DFT results

crystal	system	theory	remark	optical permittivity perpendicular to c	optical permittivity along c
hexagonal wurtzite AlN with a cation-site Be fraction of 4.17% and an anion-site O fraction of 4.17%	no applied stress, one SQS realization with cell contents Al46Be2N46O2	DFT (r2SCAN)	the same calculation in r2SCAN+rVV10 missed its lab check	4.12	4.30
wurtzite Al0.75Sc0.25N with 16.7% Ga on the cation sublattice	(0001) growth plane, -1% biaxial strain, disorder represented by a single quasi-random Al28Sc12Ga8N48 supercell	DFT (r2SCAN)	the same calculation in r2SCAN+rVV10 missed its lab check	4.94	5.14
wurtzite GaN with Sc on 50% of the cation sites	(0001) film at +3% biaxial strain, one quasi-random Ga24Sc24N48 cell	DFT (LDA)	the same calculation in r2SCAN+rVV10 missed its lab check	6.63	7.10
wurtzite GaN with 8.33% In on the cation sublattice	(0001) growth plane, -3% biaxial strain, disorder represented by a single quasi-random Ga44In4N48 supercell	DFT (r2SCAN)	the same calculation in r2SCAN+rVV10 missed its lab check	5.32	5.75
wurtzite AlN alloyed with Sc at 50% of cation sites, with Sc filling contiguous (0001) planes in turn	unstrained Al24Sc24N48 supercell	DFT (PBEsol)	the same calculation in r2SCAN+rVV10 missed its lab check	5.88	5.88
hexagonal wurtzite Al0.75Sc0.25N with 8.33% anion-site As doping	no applied stress, one SQS realization with cell contents Al36Sc12N44As4	DFT (LDA)	the same calculation in r2SCAN+rVV10 missed its lab check	5.99	6.60
wurtzite AlN with 16.7% Y on the cation sublattice	(0001) growth plane, -1% biaxial strain, disorder represented by a single quasi-random Al40Y8N48 supercell	DFT (PBEsol)	the same calculation in r2SCAN+rVV10 missed its lab check	5.14	5.31
wurtzite AlN alloyed with La at 8.33% of cation sites, with La filling contiguous (0001) planes in turn	unstrained Al44La4N48 supercell	DFT (LDA)	the same calculation in r2SCAN+rVV10 missed its lab check	5.17	5.14
wurtzite ZnO with 25% Be on the cation sublattice	(0001) growth plane, -1% biaxial strain, disorder represented by a single quasi-random Zn36Be12O48 supercell	DFT (r2SCAN)	the same calculation in r2SCAN+rVV10 missed its lab check	3.83	3.94
wurtzite AlN co-doped with Zn (16.7% of cation sites) and V (8.33% of cation sites)	no applied stress, one SQS realization with cell contents Al36Zn8V4N48	DFT (PBEsol)	the same calculation in r2SCAN+rVV10 missed its lab check; the gap is narrow, which makes responses unsure	5.77	6.22
wurtzite GaN with 16.7% Y on the cation sublattice	(0001) growth plane, +3% biaxial strain, disorder represented by a single quasi-random Ga40Y8N48 supercell	DFT (r2SCAN)	the same calculation in r2SCAN+rVV10 missed its lab check	5.98	5.91
Ti-doped wurtzite Al0.67Sc0.33N with Ti on 12.5% of cation sites and charge-compensating vacancies on 4.17% of cation sites	no applied stress, one SQS realization with cell contents Al24Sc16Ti6N48	DFT (r2SCAN)	the same calculation in r2SCAN+rVV10 missed its lab check	5.51	5.94
wurtzite ZnO with Mg on 50% of the cation sites	(0001) film at -2% biaxial strain, one quasi-random Zn24Mg24O48 cell	r2SCAN+rVV10	this method missed its lab check	3.39	3.49
wurtzite AlN with 20.8% Sc on the cation sublattice	no applied stress, one SQS realization with cell contents Al38Sc10N48	DFT (r2SCAN)	the same calculation in r2SCAN+rVV10 missed its lab check	4.68	4.88
wurtzite GaN co-doped with Ca (25% of cation sites) and Ge (25% of cation sites)	no applied stress, one SQS realization with cell contents Ga24Ca12Ge12N48	DFT (LDA)	the same calculation in r2SCAN+rVV10 missed its lab check	6.10	6.16
wurtzite AlN with 33.3% La on the cation sublattice	(0001) growth plane, -2% biaxial strain, disorder represented by a single quasi-random Al32La16N48 supercell	DFT (r2SCAN)	the same calculation in r2SCAN+rVV10 missed its lab check	5.99	6.04
wurtzite GaN with Ca on 8.33% of the cation sites and Si on 8.33% of the cation sites	stress-free, one quasi-random Ga40Ca4Si4N48 cell	DFT (LDA)	the same calculation in r2SCAN+rVV10 missed its lab check	5.68	5.86
wurtzite Al0.67Sc0.33N with 8.33% La on the cation sublattice	(0001) growth plane, -1% biaxial strain, disorder represented by a single quasi-random Al28Sc16La4N48 supercell	r2SCAN+rVV10	this method missed its lab check	5.46	5.57
wurtzite AlN co-doped with Mg (8.33% of cation sites) and Zr (8.33% of cation sites)	(0001) growth plane, -1% biaxial strain, disorder represented by a single quasi-random Al40Mg4Zr4N48 supercell	DFT (LDA)	the same calculation in r2SCAN+rVV10 missed its lab check	4.89	5.18
wurtzite GaN co-doped with Be (8.33% of cation sites) and Sn (8.33% of cation sites)	no applied stress, one SQS realization with cell contents Ga40Be4Sn4N48	hybrid DFT (HSE06)	the same calculation in r2SCAN+rVV10 missed its lab check	5.21	5.40
wurtzite GaN with 8.33% Sc on the cation sublattice	(0001) growth plane, 0% biaxial strain, disorder represented by a single quasi-random Ga44Sc4N48 supercell	DFT (PBEsol)	the same calculation in r2SCAN+rVV10 missed its lab check	5.95	6.14
wurtzite Al0.75Sc0.25N with Gd on 12.5% of the cation sites	stress-free, one quasi-random Al30Sc12Gd6N48 cell	DFT (LDA)	the same calculation in r2SCAN+rVV10 missed its lab check	5.66	5.92
wurtzite Al0.75Sc0.25N co-doped with Mg (4.17% of cation sites) and Si (4.17% of cation sites)	no applied stress, one SQS realization with cell contents Al32Sc12Si2Mg2N48	DFT (PBEsol)	the same calculation in r2SCAN+rVV10 missed its lab check	5.21	5.49
wurtzite AlN co-doped with Ca (12.5% of cation sites) and Si (12.5% of cation sites)	no applied stress, one SQS realization with cell contents Al36Ca6Si6N48	hybrid DFT (HSE06)	the same calculation in r2SCAN+rVV10 missed its lab check	4.31	4.42
wurtzite AlN co-doped with Zn (8.33% of cation sites) and Si (8.33% of cation sites)	(0001) growth plane, +1% biaxial strain, disorder represented by a single quasi-random Al40Zn4Si4N48 supercell	DFT (LDA)	the same calculation in r2SCAN+rVV10 missed its lab check	4.63	4.86
Al-doped wurtzite Zn0.67Mg0.33O with Al on 12.5% of cation sites and charge-compensating vacancies on 6.25% of cation sites	no applied stress, one SQS realization with cell contents Zn23Mg16Al6O48	DFT (LDA)	the same calculation in r2SCAN+rVV10 missed its lab check	3.64	3.73
wurtzite AlN co-doped with Mg (16.7% of cation sites) and Si (16.7% of cation sites)	(0001) growth plane, +1% biaxial strain, disorder represented by a single quasi-random Al32Mg8Si8N48 supercell	DFT (LDA)	the same calculation in r2SCAN+rVV10 missed its lab check	4.54	4.73
wurtzite AlN co-doped with Mg (6.25% of cation sites) and Mo (2.08% of cation sites)	no applied stress, one SQS realization with cell contents Al44Mg3MoN48	r2SCAN+rVV10	this method missed its lab check	4.43	4.72
wurtzite Zn0.67Mg0.33O with Li on 8.33% of the cation sites and compensating vacancies on 4.17% of the O sites	stress-free, one quasi-random Zn28Mg16Li4O46 cell	DFT (r2SCAN)	the same calculation in r2SCAN+rVV10 missed its lab check	3.48	3.55
hexagonal wurtzite AlN with a cation-site Ti fraction of 8.33% and an anion-site C fraction of 8.33%	no applied stress, one SQS realization with cell contents Al44Ti4C4N44	hybrid DFT (HSE06)	the same calculation in r2SCAN+rVV10 missed its lab check	4.57	4.88
wurtzite AlN co-doped with Zn (8.33% of cation sites) and Hf (8.33% of cation sites)	(0001) growth plane, +2% biaxial strain, disorder represented by a single quasi-random Al40Zn4Hf4N48 supercell	DFT (r2SCAN)	the same calculation in r2SCAN+rVV10 missed its lab check	4.64	4.89
wurtzite GaN co-doped with Zn (8.33% of cation sites) and Si (8.33% of cation sites)	(0001) growth plane, -2% biaxial strain, disorder represented by a single quasi-random Ga40Zn4Si4N48 supercell	DFT (PBEsol)	the same calculation in r2SCAN+rVV10 missed its lab check	5.68	6.06